First-principles data

| compound | space group | system | method | result |
|---|---|---|---|---|
| Sr2ZnGe2OSe6(201) slab | P-421m | - | r2SCAN+rVV10 | surface energy σ 0.58 J/m^2 |
| Sc2SiO5 | C2/c | (100) surface | r2SCAN | surface energy σ 1.15 J/m^2 |
| Cs2Sb2TeSe3 | P-1 | tin substituting for antimony | r2SCAN+rVV10, against HSE06's band edges | acceptor CTL w.r.t. VBM 0.91 eV; deepest defect level measured from the nearest band edge 0.91 eV |
| Ba27O26Te | Fm-3m | - | PBE0 | volume per atom 21.9 Å³ per atom |